Computed values

DD-RSH-CAM predicts that rhenium on the titanium site in rutile TiO2 (substituted fraction x = 1/16) has a calculated occupied-unoccupied gap of 2.390 eV, a net spin magnetic moment per cell of 3 Bohr magnetons and a largest atomic spin magnetic moment of 1.726 Bohr magnetons.

HSE12s predicts that phosphorus on the oxygen site (site 2 of 2) in ScInO3 (No. 146) (substituted fraction x = 1/24) has a calculated occupied-unoccupied gap of 1.596 eV, a net spin magnetic moment per cell of 1 Bohr magnetons and a largest atomic spin magnetic moment of 0.455 Bohr magnetons.

rev-vdW-DF2 predicts that iodine on the tellurium site (site 2 of 2) in Ag2ZnSnSTe3 (No. 8) (substituted fraction x = 1/12) has a calculated occupied-unoccupied gap of 0.000 eV.

HSE06 hybrid DFT predicts that Re substituting for Sb (next to 6 Se) in Sb2Se2Te (R3m) (7.14% Re) (remark: doubtful) has a calculated occupied-unoccupied gap of 0.144 eV.